Simulation summary

amorphous Si73Al19B8 oxide
functional: r²SCAN with HSE06's shift
remark: a learned potential made the glass
calculated optical band gap Eg from the Tauc plot: 7.22 eV
RI at 633 nm: 1.486